Calculated properties

Formula & Symmetry & Functional & Remark & Result \\
\hline
Sr8P5F & I-4, No. 82 & r²SCAN with spin–orbit coupling & - & intrinsic a-axis thermopower at 900 K -58 μV K⁻¹; intrinsic S_cc(900 K) -632 μV K⁻¹ \\
AgP15 & P-1, No. 2 & r²SCAN with spin–orbit coupling & The undoped crystal's own electrons and holes change the coefficient by 10 μV/K or more up to 10¹⁸ per cm³ at 900 K, and the second set's often at heavier doping and lower temperature too. Those values hang on the gap, and on giving electrons and holes the same relaxation time. r2SCAN usually makes a gap too narrow. HSE06 gives these bands a gap of 1.64 eV & Seebeck coefficient S of the undoped material at 600 K 87 μV K⁻¹; Seebeck coefficient S of the undoped material at 900 K 81 μV K⁻¹ \\
Ag6CrSiO8 & I4_1/amd, No. 141 & r²SCAN with spin–orbit coupling & The undoped crystal's own electrons and holes change the coefficient by 10 μV/K or more up to 10²⁰ per cm³ at 300 K, up to 10²⁰ at 600 K and up to 10²¹ at 900 K, and the second set's often at heavier doping and lower temperature too. Those values, of which some even have their sign reversed, hang on the gap, and on giving electrons and holes the same relaxation time. r2SCAN can close a real gap. HSE06 gives these bands a gap of 0.68 eV & Seebeck coefficient S of the undoped material at 300 K -28 μV K⁻¹; Seebeck coefficient S of the undoped material at 600 K -44 μV K⁻¹; Seebeck coefficient S of the undoped material at 900 K -65 μV K⁻¹ \\
In2S3 & Imm2, No. 44 & r²SCAN with spin–orbit coupling & - & intrinsic a-axis thermopower at 900 K -246 μV K⁻¹; Seebeck tensor component S_bb at 900 K without doping -722 μV K⁻¹; intrinsic S_cc(900 K) -645 μV K⁻¹ \\
PbNb3S6 & P63/mcm & HSE06 with spin–orbit coupling & - & intrinsic a-axis thermopower at 300 K 12 μV K⁻¹; intrinsic a-axis thermopower at 600 K 23 μV K⁻¹; intrinsic a-axis thermopower at 900 K 34 μV K⁻¹; intrinsic S_cc(300 K) 14 μV K⁻¹; intrinsic S_cc(600 K) 28 μV K⁻¹; intrinsic S_cc(900 K) 46 μV K⁻¹ \\
LaInOSe2 & P4/nmm, No. 129 & r²SCAN with spin–orbit coupling & The undoped crystal's own electrons and holes change the coefficient by 10 μV/K or more up to 10¹⁸ per cm³ at 900 K, and the second set's often at heavier doping and lower temperature too. Those values hang on the gap, and on giving electrons and holes the same relaxation time. r2SCAN usually makes a gap too narrow. HSE06 gives these bands a gap of 1.59 eV & Seebeck coefficient S of the undoped material at 600 K -76 μV K⁻¹; Seebeck coefficient S of the undoped material at 900 K -102 μV K⁻¹ \\
Cu2MgSnS4 & I-42m & r²SCAN with spin–orbit coupling & The undoped crystal's own electrons and holes change the coefficient by 10 μV/K or more up to 10¹⁸ per cm³ at 600 K and up to 10¹⁹ at 900 K, and the second set's often at heavier doping and lower temperature too. Those values, of which some even have their sign reversed, hang on the gap, and on giving electrons and holes the same relaxation time. r2SCAN usually makes a gap too narrow. HSE06 gives these bands a gap of 1.47 eV & Seebeck coefficient S of the undoped material at 300 K -718 μV K⁻¹; Seebeck coefficient S of the undoped material at 600 K -331 μV K⁻¹; Seebeck coefficient S of the undoped material at 900 K -209 μV K⁻¹ \\
Y3BiO6 & Cmc2_1, No. 36 & r²SCAN with spin–orbit coupling & - & intrinsic a-axis thermopower at 900 K -955 μV K⁻¹; Seebeck tensor component S_bb at 900 K without doping -804 μV K⁻¹; intrinsic S_cc(900 K) 67 μV K⁻¹ \\
HgGeSe & C2/m, No. 12 & HSE06 with spin–orbit coupling & - & Seebeck coefficient S of the undoped material at 300 K -17 μV K⁻¹; Seebeck coefficient S of the undoped material at 600 K -29 μV K⁻¹; Seebeck coefficient S of the undoped material at 900 K -37 μV K⁻¹ \\
chalcopyrite BeGeAs2 & - & r²SCAN with spin–orbit coupling & The undoped crystal's own electrons and holes change the coefficient by 10 μV/K or more up to 10¹⁸ per cm³ at 900 K, and the second set's often at heavier doping and lower temperature too. Those values hang on the gap, and on giving electrons and holes the same relaxation time. r2SCAN usually makes a gap too narrow. HSE06 gives these bands a gap of 1.19 eV & intrinsic a-axis thermopower at 600 K -23 μV K⁻¹; intrinsic a-axis thermopower at 900 K -2 μV K⁻¹; intrinsic S_cc(600 K) 267 μV K⁻¹; intrinsic S_cc(900 K) 195 μV K⁻¹ \\
Y2ScIn3Se6 & C2/m, No. 12 & r²SCAN with spin–orbit coupling & The undoped crystal's own electrons and holes change the coefficient by 10 μV/K or more up to 10¹⁸ per cm³ at 900 K, and the second set's often at heavier doping and lower temperature too. Those values hang on the gap, and on giving electrons and holes the same relaxation time. r2SCAN usually makes a gap too narrow. HSE06 gives these bands a gap of 0.95 eV & intrinsic Seebeck coefficient along the direction of highest electrical conductivity at 600 K 567 μV K⁻¹; intrinsic Seebeck coefficient along the direction of highest electrical conductivity at 900 K 387 μV K⁻¹; intrinsic Seebeck coefficient along the second most conductive axis at 600 K 81 μV K⁻¹; intrinsic Seebeck coefficient along the second most conductive axis at 900 K 76 μV K⁻¹; 600 K undoped thermopower along the axis of third-highest σ 118 μV K⁻¹; 900 K undoped thermopower along the axis of third-highest σ 93 μV K⁻¹ \\
Tl2ZrS3 & P21/m & r²SCAN with spin–orbit coupling & The undoped crystal's own electrons and holes change the coefficient by 10 μV/K or more up to 10¹⁸ per cm³ at 900 K, and the second set's often at heavier doping and lower temperature too. Those values hang on the gap, and on giving electrons and holes the same relaxation time. r2SCAN usually makes a gap too narrow. HSE06 gives these bands a gap of 1.31 eV & Seebeck coefficient S of the undoped material at 600 K 383 μV K⁻¹; Seebeck coefficient S of the undoped material at 900 K 240 μV K⁻¹ \\
BaMg2P2 & P-3m1, No. 164 & HSE06 with spin–orbit coupling & - & intrinsic a-axis thermopower at 900 K -443 μV K⁻¹; intrinsic S_cc(900 K) 443 μV K⁻¹ \\
half-Heusler VCoSn & - & r²SCAN with spin–orbit coupling & The undoped crystal's own electrons and holes change the coefficient by 10 μV/K or more up to 10¹⁸ per cm³ at 600 K and up to 10¹⁹ at 900 K, and the second set's often at heavier doping and lower temperature too. Those values hang on the gap, and on giving electrons and holes the same relaxation time & Seebeck coefficient S of the undoped material at 600 K -213 μV K⁻¹; Seebeck coefficient S of the undoped material at 900 K -10 μV K⁻¹ \\
ZrNb3O6 & R-3 & HSE06 with spin–orbit coupling & - & Seebeck coefficient S of the undoped material at 900 K 266 μV K⁻¹ \\
BaLaCuTe2Se & Cmcm & r²SCAN with spin–orbit coupling & The undoped crystal's own electrons and holes change the coefficient by 10 μV/K or more up to 10¹⁸ per cm³ at 900 K, and the second set's often at heavier doping and lower temperature too. Those values hang on the gap, and on giving electrons and holes the same relaxation time. r2SCAN usually makes a gap too narrow. HSE06 gives these bands a gap of 1.22 eV & intrinsic a-axis thermopower at 600 K -209 μV K⁻¹; intrinsic a-axis thermopower at 900 K -215 μV K⁻¹; Seebeck tensor component S_bb at 600 K without doping -62 μV K⁻¹; Seebeck tensor component S_bb at 900 K without doping -77 μV K⁻¹; intrinsic S_cc(600 K) -366 μV K⁻¹; intrinsic S_cc(900 K) -308 μV K⁻¹ \\